DFT results

## CsGaS2-mC16 (C2/c)
PBE+D3(BJ) results
remark: doubtful: it includes the strain energy of another functional's geometry
heat of formation: -1.1 eV per atom